tetragonal SrCa₂Mg (space group P4mm) / r²SCAN / maximum ρλ over the transport axes 17.0 ×10⁻¹⁶ Ω m²
rhombohedral LaThN₂ (space group R-3m) / r²SCAN / maximum ρλ over the transport axes 15.7 ×10⁻¹⁶ Ω m²
tetragonal NbRh₃Zn₂ (space group P4/mmm) / r²SCAN / maximum ρλ over the transport axes 28.7 ×10⁻¹⁶ Ω m²
La4Au2In5 (space group P2/m) / r²SCAN / maximum ρλ over the transport axes 29.9 ×10⁻¹⁶ Ω m²